DFT results

At the DFT (r2SCAN) level, Al substituting for Ti at the coincidence interface of C54 TiSi2(001) with Ru(0001) (1 solute atom per 0.79 nm², 1:3 surface cell match, 29.9° rotation, Ru strained by 2% and 1.4%, a < b < c setting) (remark: not checked against measurements; an idealized interface, with no sites tried inside the Ru; the conductor would break within itself first) shows a fracture-surface segregation energy of a substitutional solute relative to bulk TiSi2, solute on the TiSi2 side (negative if bound) of -2.12 eV. At the RPBE-D3//r2SCAN+rVV10 level, SiH2I2 adsorbed on amorphous Al2O3 with 7.2 OH per nm² (coverage 0.90 per nm², intact) (remark: not checked against measurements; partly dissociated, with a bond stretched by over 18%; one small patch, and a learned potential made the glass; the surface is metastable, as it has a lower form; a bond of the surface opens) shows an adsorption energy, negative when adsorption is favourable of -1.14 eV. According to detailed balance with unit sticking on r2SCAN+rVV10//rev-vdW-DF2, Al(CH3)2F adsorbed on Al-terminated RuAl(100) (remark: the same calculation in rev-vdW-DF2 missed its lab check on binding energies) has a common logarithm of the desorption rate coefficient k_des in s⁻¹ at 200 °C of -3.9, a common logarithm of the desorption rate coefficient k_des in s⁻¹ at 300 °C of 0.0 and a common logarithm of the desorption rate coefficient k_des in s⁻¹ at 400 °C of 2.7. At the LAK + Landauer transport level, the WSi2–O–WSi2 sandwich with C11b-structure (110) leads and 2.8 interlayer atoms per nm² (stacking from bottom to top, close-packed rows parallel) (remark: the same calculation in r2SCAN missed its lab check on sharp joins of pure metals; an idealized interface; sensitive to the cell, as the crystal has few channels; a lower structure may exist) shows a specific resistance of 14.0 fΩ m², a mean electron reflection probability of 64.3 % and a Landauer G/A of 0.04609 ×10¹⁵ S/m². According to DFT (r2SCAN), a Ga atom (bonded to 4 O; 3.11 Å from the defect) at an O vacancy holding one H (charge +1; as H on metal; the missing O was bonded to 2 Ga and 1 Zn; nearest metals Ga at 1.8 Å, Zn at 2.2 Å, Ga at 2.8 Å, Ga at 3.1 Å and Ga at 3.3 Å) in amorphous GaZnO_x (Ga/Zn = 2/1) (remark: not checked against measurements; a learned potential made the glass; without the cell's charged background, about 0.2 eV higher per unit of positive charge; with the core hole its sign may differ) has a Ga 1s binding energy shift without final-state effects, relative to the Ga average in the defect-free film of 0.22 eV and an initial-state ΔBE(Ga 1s) vs. the same atom without the defect of -0.15 eV. According to r2SCAN+rVV10, H2S adsorbed on Ge(100)-(2×1), with one OH and one H on each dimer, and every OH on the same side of the row (coverage 0.78 per nm², intact) (remark: not checked against measurements) has an adsorption energy, negative when adsorption is favourable of -0.46 eV. According to B2GP-PLYP-D3(BJ)//ωB97X-D3(BJ), the gas-phase dissociative ionization e⁻ + BF3(OMe2) → BF2(OMe2)⁺ + F + 2 e⁻ (remark: not checked against measurements) has a thermochemical onset at 0 K of 12.25 eV. According to ωB97M-V//ωB97X-D3(BJ), the gas-phase dissociation ScMe → Sc + CH3 (remark: not checked against measurements; spin-contaminated) has a bond dissociation energy at 0 K of 2.26 eV. At the PBEsol on r2SCAN geometries level, silicon on a nitrogen site at a coherent twin boundary on (111) passing through the cation plane in TiN in Fm-3m (remark: not checked against measurements) shows a ΔE_seg (site adjacent to the fault plane, nearest position, negative = segregation favored) of -0.646 eV. According to ωB97M-V//ωB97X-D3(BJ), cleavage of free SnF3(OH)⁺ into SnF3 and OH with the charge remaining on SnF3 (remark: not checked against measurements) has a fragmentation energy at 0 K of 1.66 eV. At the r2SCAN+rVV10 level, the reaction O-H* + RuO4 → O-RuO3(OH)* at a full inhibitor layer of octylphosphonic acid (bound by OctPO3H2 + OH* → PC8H18O3* + H2O; 4.1 per nm²), less one molecule per cell, on amorphous SiO2 with 4.1 OH per nm² (1.45 nm² cell) (remark: an unconfirmed saddle; one patch of a glass that a learned potential made; the reference layer relaxed to a lower form; the slab has a lower form) shows a smaller reactive H-O separation at the transition state of 1.09 Å, a transition-state H-O distance of the reacting pairs, longer of the two of 1.37 Å and a d(Ru–O) of the reacting pair at the TS of 2.24 Å. At the ωB97M-V//ωB97X-D3(BJ) level, SiCl2(NH3)⁺ formation from gas-phase SiCl3(NH3) (e⁻ + SiCl3(NH3) → SiCl2(NH3)⁺ + Cl + 2e⁻) (remark: not checked against measurements) shows a thermochemical onset at 0 K of 10.06 eV.